MACE-MPA-0 (machine-learned potential) run on Zn3InScO6 (R3m, No. 160) finished: bulk modulus = 129 GPa